Calculated properties

MgZn4Se4Te (space group Imm2), -3.6% biaxial strain in the (001) plane / HSE06 / calculated band gap 2.10 eV
Cr<sub>7</sub>Pb (space group I4/mmm), with the lattice vectors of Cr<sub>7</sub>Ga / r²SCAN (remark: doubtful) / bulk modulus 133 GPa
MgAg<sub>2</sub>TeSe<sub>4</sub> (space group Imma), +1% (010) biaxial strain / r²SCAN / volume 22.6 Å³ per atom
ScInPbBr<sub>6</sub> (space group P312) / r²SCAN / mean electron effective mass 3.28 electron masses
LiRuBi<sub>2</sub>O<sub>6</sub> (space group R3) / HSE06 (remark: not the ground state) / net magnetic moment 0.30 μB per atom
TlInF6 (space group R-3) / GGA-PBEsol / volume 15.3 Å³ per atom
LaAg5Se4 (space group C2/m), -0.8% biaxial strain in the (100) plane / r²SCAN / energy relative to the unstrained cell 0.585 meV/atom / mean in-plane stress, positive in tension -0.436 GPa
CsKI<sub>2</sub>O<sub>6</sub> (space group Pm), -0.75% (001) biaxial strain / r²SCAN / hole mass (harmonic mean over directions) 0.729 m_e / energy relative to the unstrained cell 0.589 meV/atom / mean in-plane stress, positive in tension -0.465 GPa